DFT results

MgMnTe2 (space group P-4m2), temperature: 300; HSE06; share of the heat-carrying phonons' scattering that is by four-phonon collisions at 300 K by the Boltzmann equation in HSE06 25.1 %; free path beyond which half of the heat is carried at 300 K by the Boltzmann equation in HSE06 261.6 nm
ZrAuIn (space group F-43m); r2SCAN; density 9.90 g/cm³; energy above competing phases -76 meV/atom; cohesive energy 4.45 eV/atom